Simulation summary

AsBMnO in Pmc2_1, no. 26, at p = 6 GPa
functional: HSE12
magnetic moment: 0.0 μB/atom

Cr3Fe5 in Cmmm, no. 65, -2% (001) biaxial strain
functional: PBEsol
remark: doubtful
magnetic moment: 0.4 μB/atom

BiCu2F8Sr in P-1, no. 2, in the SrAg2BiF8 lattice
functional: r2SCAN
magnetic moment: 0.1 μB/atom

CuHf4Mn in P4/mmm, no. 123
functional: MS-B86bl
magnetic moment: 0.0 μB/atom

Mg2Ni9Sc in R-3m, no. 166
functional: GAM
magnetic moment: 0.2 μB/atom

AlAu10Eu2Ga in P-4m2, no. 115, in the Ca2Au10AlGa lattice
functional: r2SCAN
magnetic moment: 1.0 μB/atom

Hf2S5SeV in Cm, no. 8, at p = 2 GPa
functional: r²SCAN+rVV10
magnetic moment: 0.1 μB/atom

Au4InMn3 in I4/mmm, no. 139
functional: PBEsol
remark: not the ground state
magnetic moment: 1.5 μB/atom